reaction Ir(cod)(Cp)* → Ir(cyclo[CCH2CH2CHCHCH2CH2CH])(Cp)* + H* on Ir(111) precovered with 1.2 (Cp) per nm², 1.61 nm² cell, cod: 1,5-cyclooctadiene
functional: harmonic transition-state theory on rev-vdW-DF2
remark: this method missed its lab check on clean surfaces' barriers; any barrier to entering the layer is left out; may be too fast, as any rise to the separated fragments isn't counted
base-10 logarithm of the reaction probability per incident gas molecule at 300 °C, if not blocked by the layer: -0.8

RuCl2(CO)3* → RuCl(CO)3* + Cl* on Ru(0001) precovered with 7.9 NH/nm², 1.02 nm² of surface per periodic cell
functional: harmonic transition-state theory on RPBE//rev-vdW-DF2
remark: the barrier may be too high, as the path starts above the reactants' lowest state; the layer rearranges into a higher form than its reference, and a lower one may exist; may be too fast, as any rise to the separated fragments isn't counted
base-10 logarithm of the reaction probability per incident gas molecule at 300 °C, if not blocked by the layer: -6.9

HCOOH* → CHOH* + O* on acac-precovered Rh(111) (1.3 acac/nm²), 1.57 nm² cell, acac: acetylacetonate
functional: harmonic transition-state theory on rev-vdW-DF2
remark: this method missed its lab check on clean surfaces' barriers; the barrier may be too high, as the path starts above the reactants' lowest state; any barrier to entering the layer is left out
base-10 logarithm of the reaction probability per incident gas molecule at 300 °C, if not blocked by the layer: -6.5

NH3* → NH2* + H* on Mo(321) precovered with 9.0 CO/nm², 1.11 nm² of surface per periodic cell
functional: harmonic transition-state theory on RPBE//rev-vdW-DF2
remark: the layer has a lower arrangement that the search missed; the search may have missed a lower arrangement of the layer; any barrier to entering the layer is left out
base-10 logarithm of the reaction probability per incident gas molecule at 300 °C, if not blocked by the layer: -11.3